Computed values

Task: estimate the HSE06+D3(BJ) result for CuSnO2 (space group C2/m) (-1.5% biaxial strain in the (010) plane).
Answer: calculated VBM–CBM gap 1.93 eV

Q: What does HSE06 give for rhombohedral AlBP₂ (space group No. 160) (on the lattice of AlBAs2)?
A: The calculated VBM–CBM gap is 1.87 eV.